| Crystal | System | Method | Remark | Result |
|---|---|---|---|---|
| boron-doped amorphous silica (4 B per 15 Si, Si30B8O72 supercell) | reaction B-O + HCl → B-Cl + H-O of one molecule with one B-O bond, one B–O site (1.37 Å) chosen for a low transition state, B attacked and bonded to 3 O, O leaving and bonded to 1 B and 1 Si at 130° to the bond, at the saddle point of the reaction | r2SCAN+rVV10 | the glass is a bond-switching model; the attacked bond doesn't fully break | imaginary frequency ν‡ with the rest of the glass network frozen 462 cm-1; B···O separation of the attacked centre and the leaving atom 1.51 Å; distance from the molecule-derived Cl to the attacked B site 2.36 Å; distance d(Cl–H) between the molecule's Cl and the H being transferred 1.72 Å; distance d(O–H) between the leaving and transferred atoms 1.09 Å |
| Hf2Si2O5N2 in non-crystalline form | reaction Si-N + H2 → Si-H + H-N of one molecule with one Si-N bond, at one 1.68 Å bond picked for a low transition state, with the attacked Si bonded to 2 O and 2 N, and the leaving N to 2 Si and 1 Hf at angles of 121° and 128° to the bond, at the transition state | r2SCAN+rVV10 | a learned potential made the glass; other bonds change too; the attacked bond doesn't fully break | imaginary frequency ν‡ with the rest of the glass network frozen 1079 cm-1; Si···N separation of the attacked centre and the leaving atom 1.71 Å; distance between the attacked Si and the attacking H of the molecule 2.65 Å; r(attacking H···transferred H) 1.17 Å; distance d(N–H) between the leaving and transferred atoms 1.20 Å |
| organosilicate glass (SiCOH) with one methyl group to three Si (modelled as Si30C10O55H30) | reaction Si-CH3 + CH3OH → Si-OCH3 + CH4 of one molecule with one Si-CH3 bond, at one 1.84 Å bond picked for a low transition state, with the attacked Si bonded to 3 O and 1 C, and the leaving C to 3 H and 1 Si at angles of 110°, 111° and 112° to the bond, at the transition state | r2SCAN+rVV10 | the glass is a bond-switching model | imaginary frequency ν‡ with the rest of the glass network frozen 1129 cm-1; Si···C separation of the attacked centre and the leaving atom 2.19 Å; distance from the molecule-derived O to the attacked Si site 1.76 Å; distance d(O–H) between the molecule's O and the H being transferred 1.12 Å; distance d(C–H) between the leaving and transferred atoms 1.50 Å |
| Zr2Al2O7 in non-crystalline form | reaction Al-O + H2 → Al-H + H-O of one molecule with one Al-O bond, at one 1.81 Å bond picked for a low transition state, with the attacked Al bonded to 5 O, and the leaving O to 1 Al and 2 Zr at angles of 101° and 125° to the bond, at the transition state | r2SCAN+rVV10 | a learned potential made the glass; other bonds change too; the attacked bond doesn't fully break | imaginary frequency ν‡ with the rest of the glass network frozen 917 cm-1; Al···O separation of the attacked centre and the leaving atom 1.89 Å; distance between the attacked Al and the attacking H of the molecule 2.13 Å; r(attacking H···transferred H) 1.09 Å; distance d(O–H) between the leaving and transferred atoms 1.18 Å |
| phosphosilicate glass with one P to eight Si (modelled as Si32P4O74) | reaction P-O + H2S → P-SH + H-O of one molecule with one P-O bond, at one 1.55 Å bond picked as typical, with the attacked P bonded to 4 O, and the leaving O to 1 P and 1 Si at an angle of 152° to the bond, at the transition state | r2SCAN+rVV10 | the glass is a bond-switching model; other bonds change too; the highest of 2 saddles; a higher saddle may lie on the way | imaginary frequency ν‡ with the rest of the glass network frozen 177 cm-1; P···O separation of the attacked centre and the leaving atom 2.18 Å; distance from the molecule-derived S to the attacked P site 2.06 Å; distance d(S–H) between the molecule's S and the H being transferred 3.75 Å; distance d(O–H) between the leaving and transferred atoms 1.49 Å |
| amorphous SiCN:H with a hydrogen content of 21 at.% (simulation cell Si46N32C26H28) | reaction Si-C + HCl → Si-Cl + H-C of one molecule with one Si-C bond, at one 1.94 Å bond picked for a low transition state, with the attacked Si bonded to 2 N and 2 C, and the leaving C to 4 Si at angles of 85°, 91° and 134° to the bond, at the transition state | r2SCAN+rVV10 | the glass is a bond-switching model; the highest of 2 saddles; a higher saddle may lie on the way | imaginary frequency ν‡ with the rest of the glass network frozen 1049 cm-1; Si···C separation of the attacked centre and the leaving atom 2.05 Å; distance from the molecule-derived Cl to the attacked Si site 3.20 Å; distance d(Cl–H) between the molecule's Cl and the H being transferred 1.70 Å; distance d(C–H) between the leaving and transferred atoms 1.42 Å |
| MgSiO3 in non-crystalline form | reaction Mg-O + H2 → Mg-H + H-O of one molecule with one Mg-O bond, at one 2.02 Å bond picked for a low product, with the attacked Mg bonded to 5 O, and the leaving O to 1 Si and 2 Mg at angles of 91° and 137° to the bond, at the transition state | r2SCAN+rVV10 | a learned potential made the glass; other bonds change too | imaginary frequency ν‡ with the rest of the glass network frozen 238 cm-1; Mg···O separation of the attacked centre and the leaving atom 2.70 Å; distance between the attacked Mg and the attacking H of the molecule 2.00 Å; r(attacking H···transferred H) 1.93 Å; distance d(O–H) between the leaving and transferred atoms 1.00 Å |
| amorphous In2O3 | reaction In-O + NH3 → In-NH2 + H-O of one molecule with one In-O bond, at one 2.16 Å bond picked as typical, with the attacked In bonded to 6 O, and the leaving O to 4 In at angles of 100°, 110° and 127° to the bond, at the transition state | r2SCAN+rVV10 | a learned potential made the glass; other bonds change too | imaginary frequency ν‡ with the rest of the glass network frozen 346 cm-1; In···O separation of the attacked centre and the leaving atom 3.27 Å; distance from the molecule-derived N to the attacked In site 2.21 Å; distance d(N–H) between the molecule's N and the H being transferred 1.19 Å; distance d(O–H) between the leaving and transferred atoms 1.31 Å |